First-principles data

formula	space group	theory	result
Hg4SSeTe2	I-42m	BEEF-vdW	cell volume per atom 34.0 Å^3/atom
yttrium titanium aluminum carbide (Y2TiAlC)	P4/mmm, No. 123	PET-OMAD-S (machine-learned potential)	formation enthalpy -0.44 eV/atom